First-principles data

We ran DFT-PBEsol on P occupying Al sites at a symmetric tilt boundary in CsCl-type NiAl (Σ = 5, boundary plane (310), tilt axis [001]) (1.29 solute atoms per nm²) (remark: not checked against measurements) and found that its ΔE_seg, most stable site, referenced to the like site in bulk NiAl (negative for binding) is -0.72 eV.